{"formula": "IrSeF", "sg": "P3m1", "xc": "HSE06+D3", "lattice constant a [Å]": 3.463, "lattice constant c [Å]": 4.927, "density [g/cm³]": 9.419, "mean distance to the nearest neighbour [Å]": 2.317, "mean distance from Se to its 3 nearest neighbours [Å]": 2.358}
{"formula": "LaCoIn₂Bi", "sg": "P4/mmm", "xc": "PET-OMat-S (machine-learned potential)", "elastic constant C44 [GPa]": 17.10, "Poisson's ratio (Hill average)": 0.321, "longitudinal speed of sound in a polycrystal [km/s]": 3.298, "transverse speed of sound in a polycrystal [km/s]": 1.692, "elastic Debye temperature [K]": 189.9}
{"formula": "Sc2AuTl", "sg": "P4/mmm", "xc": "AM05", "remark": "doubtful: it includes the strain energy of another functional's geometry", "energy of formation [eV per atom]": -0.57}
{"formula": "HfTiZr₂Ta₄Ge₄", "sg": "P4mm", "case": "2/2 superlattice", "xc": "PET-MAD-S 1.6 (machine-learned potential)", "energy of formation [eV per atom]": -0.63}